DFT results

* hydrogen-terminated silicon (111) surface (one H per topmost atom) after replacing 2.6 hydrogen atoms per square nanometer with iodine, recoil ejection of SiI from the surface, outward momentum normal to the surface imparted to the entire SiI moiety, attached via 3 Si–Si bonds with its Si lying 2.48 Å beneath the topmost atom, 1.15 nm² simulation cell, 0 K: r2SCAN mean length of its Si-Si bonds to the surface (before the kick) 2.34 Å, Si-I bond length within the group (before the kick) 2.48 Å, total Bader charge of the group (before the kick) -0.32 e